Computed values

| compound | space group | case | functional | remark | result |
|---|---|---|---|---|---|
| PtAl2 | Fm-3m | dissolved Cd, rich limits set by the pure elements or spontaneous vacancies, ignoring other compounds | RPBE on r²SCAN geometries | the same calculation in r2SCAN missed its lab check | equilibrium activation energy for diffusion by the Al vacancy mechanism, relative to its most stable site (Pt-rich limit) 1.51 eV; Q (V_Al mechanism, equilibrium, Al-rich, from the most stable site) 3.52 eV |
| AuAl2 | Fm-3m | dissolved Ta, rich limits set by the pure elements or spontaneous vacancies, ignoring other compounds | PBEsol on r²SCAN geometries | the same calculation in r2SCAN missed its lab check | equilibrium activation energy for diffusion by the Al vacancy mechanism, relative to its most stable site (Au-rich limit) 2.34 eV; Q (V_Al mechanism, equilibrium, Al-rich, from the most stable site) 3.02 eV |